- MgCdZn$_2$Te$_4$ in P3m1, selenium substitutional on tellurium ($\mathrm{Se_{Te}}$) (next to 4 Zn), 1/16 substitution: BEEF-vdW substitution energy -0.22 eV
- Ti4P3 in I-43d, Se substituting for P, 1 in 12: DFT (r2SCAN) substitution energy 0.76 eV